DFT results

With HSEsol, we obtain for a Co substitutional on Cu in wurtz-stannite Cu2HgSiSe4 (1 out of 8) a calculated energy gap between occupied and unoccupied states of 0.548 eV, a net μ_spin per cell of 2 Bohr magnetons and a largest atomic spin magnetic moment of 1.897 Bohr magnetons.
With r²SCAN, we obtain for TiTaZnC in R3m a lattice parameter a of 3.079 Å, a c lattice constant of 20.47 Å, a crystal density of 9.079 g/cc, an average nearest-neighbor distance of 2.307 Å and a shortest interatomic distance of 2.111 Å.
Calculations on neutral interstitial N in MgZr3N in Cmcm (pure-element reservoirs, 30-atom supercell) with HSE06 (remark: doubtful: it includes the strain energy of another functional's geometry) yield a formation enthalpy of -2.80 eV.
Calculations on a (0001) film of Cu3Si (approximately 8 Å thick, with Pd on the outermost Cu sites) with PBEsol (remark: doubtful) yield an E_vac − EF of 5.00 eV.
With LDA, we obtain for a (110) slab of MgRuGa in I4mm (9.0 Å thick) (remark: doubtful: it includes the strain energy of another functional's geometry) a specific surface energy of 1.72 J/m2.
Calculations on a (10-10) film of Y3PdAl3Si2 (ca. 12 Å thick, in the ordered crystal's own setting) with vdW-DF3-opt2 yield a calculated bandgap energy of 0.00 eV.
With r²SCAN, we obtain for Y5Pd4Ga in P4/mmm a lattice parameter a of 3.515 Å, a c lattice constant of 17.57 Å, a crystal density of 7.193 g/cc, an average nearest-neighbor distance of 3.033 Å and a shortest interatomic distance of 3.018 Å.
With WC, we obtain for a (11-20) slab of ZrCuAl in P-6m2 (6.3 Å thick) an E_vac − EF of 3.85 eV.
With r²SCAN, we obtain for Zn2AlGa3Se8 in R-3m a vL (polycrystal) of 4.652 km/s, a vt (polycrystal) of 2.455 km/s and an elastic Debye temperature θD of 293.2 K.
With HSE06, we obtain for Zr4InN3 in P6_3/mmc a density of states N(E) averaged over approximately EF ± 0.4 eV of 0.223 states/eV per atom.
Calculations on Hf4N5 in I4/m with r²SCAN yield a ΔEf of -1.97 eV/atom.
With HSE06, we obtain for a (001) slab of NbGa in I4_1/amd (14.8 Å thick) a calculated bandgap energy of 0.00 eV.
Calculations on a sheet of In2Te5(II) in C2/c (3 layers) with r2SCAN+D3(BJ) (remark: doubtful: the cells may differ in a second way, such as a distortion that only some of them made, so their differences needn't come from the stated change) yield a direction-averaged hole mass mh (harmonic mean) of 0.518 mₑ.
With r²SCAN, we obtain for a neutral interstitial C atom in Hf2Pd9Bi in P4/mmm (cell size N_atoms = 24) a largest displacement magnitude among host-lattice atoms of 0.178 Å.
Calculations on a (001) slab of YZn2Ge2 in Cmcm (4.0 Å thick) with HSE06 yield a calculated bandgap energy of 0.00 eV.
Calculations on Fe2PdAl2B2 in Cmmm with PBEsol yield a density of states N(E) averaged over approximately EF ± 0.2 eV of 0.447 states/eV per atom, a spin polarisation of the electronic states near the Fermi level of -0.30 %, a Hill-averaged shear modulus GH of 96.86 GPa, a Young's modulus (Voigt–Reuss–Hill average) of 248.9 GPa, a largest atomic spin magnetic moment of 0.996 Bohr magnetons and a VRH Poisson's ratio of 0.285.
Calculations on Au substituting for Ge in PdNiGe in P4/nmm (1 in 8) with WC yield a density of states N(E) averaged over approximately EF ± 0.4 eV of 0.396 states/eV per atom.
Calculations on MnAl5 in P6_322 with PBEsol yield a density of states N(E) averaged over approximately EF ± 0.4 eV of 0.427 states/eV per atom.
With r²SCAN, we obtain for Sr3As2 in Immm a lattice parameter a of 4.614 Å, a length of lattice vector b of 6.001 Å, a c lattice constant of 14.59 Å, a crystal density of 3.393 g/cc, an average nearest-neighbor distance of 3.109 Å and a shortest interatomic distance of 3.095 Å.
With r2SCAN-L, we obtain for a neutral vacancy on the Pd sublattice (site 5 of 5) in PtPd12In3 in P4/mmm (cell size N_atoms = 32) a density of states N(E) averaged over approximately EF ± 0.4 eV of 0.914 states/eV per atom.
Calculations on neutral interstitial W in 2H-WTe2 (cell size N_atoms = 24) with r2SCAN+rVV10 yield a largest displacement magnitude among host-lattice atoms of 1.527 Å.
With MACE-MPA-0 (machine-learned potential), we obtain for a sheet of WMo2ReS8 in Cm (1L nanosheet) (remark: doubtful: it includes the strain energy of another functional's geometry) a ΔEf of -0.74 eV/atom.
With EV93, we obtain for a Ge substitutional on P (next to 2 Al and 2 B) in GaAl3B2P6 in C2 (1 out of 18) a net μ_spin per cell of 0.979 Bohr magnetons and a largest atomic spin magnetic moment of 0.218 Bohr magnetons.
With PBEsol, we obtain for a (110) slab of MoCu in P4/mmm (5.4 Å thick) an E_vac − EF of 4.36 eV.